Simulation summary

We ran r2SCAN on K3 Mn2 O8 (R-3m, no. 166) and found that its calculated density is 2.95 g/cm^3, its formation energy with respect to competing phases is -20 meV/atom, its E_coh is 4.17 eV/atom and its Fermi-level density of states is 0.49 per eV per atom.